First-principles data

According to HSE06 on r2SCAN+rVV10 geometries, wurtzite GaN with Sc on 50% of the cation sites, with the dopants filling adjacent basal planes in turn (stress-free, Ga24Sc24N48 cell, uniform polarization reversal through the layered hexagonal structure) (remark: not checked against measurements) has a polarization reversal barrier of 111.9 meV per formula unit.